4H-SiC, molybdenum atom occupying a silicon lattice site, quasicubic Si position in the 4H lattice, charge q = +1, 1 unpaired e⁻, free-carrier scattering omitted, defects at 1E20/cm3, directional avg.
functional: r²SCAN + T-matrix and Boltzmann transport
remark: this method missed its lab check on dopants that give free carriers; leaves out scattering by the defect's spin or reorientation; rough, as its electronic state depends on the k-points
lattice thermal conductivity κL at 300 K in the mass-only approximation for defect scattering: 192 W/(m·K)